{"compound": "α-cristobalite SiO2(101) with 4.9 single silanols per nm²", "system": "band of the O-H stretch of hydrogen-bonded OH bonded to Si (2 modes per cell) at the reacting site before the step O-Hf(C5H5)(OH)2* + H2O → O-Hf(OH)3* + CpH (earlier: HfCp(NMe2)3 binds at O-H and loses NMe2 as HNMe2, then H2O replaces the grafted group's NMe2 with OH, releasing HNMe2 (twice)), 1.6 nm² cell", "method": "rev-vdW-DF2", "remark": "such values missed their lab check in r2SCAN+rVV10", "harmonic vibrational frequency (intensity-weighted average) [cm-1]": 3238}